At the PBEsol on HSE06 bands + SOC level, antifluorite disodium telluride (+0.8% uniaxial strain along [110]) shows a one-third of the trace of the electron mobility tensor at 300 K of 128.8 cm²/Vs, an electron mobility along the stress direction at 300 K of 128.8 cm²/Vs and a μ<sub>n</sub> (⊥ stress, avg., 300 K) of 128.9 cm²/Vs.

At the GGA-PBEsol level, MgGeN2 (R3m) (-0.75% biaxial strain in the (0001) plane) shows a Hill shear modulus of 70.56 GPa, an E<sub>Hill</sub> of 182.2 GPa, an elastic stiffness c11 of 274.5 GPa, an elastic stiffness c12 of 100.5 GPa and an elastic stiffness c13 of 62.34 GPa.

At the DFT-LDA level, NaBiTe2 (R-3m) shows an E<sub>f</sub> of -0.52 eV/atom.

According to GGA-PBEsol, TaNb3C4 (Pm-3m) has a computed energy gap of 0.00 eV.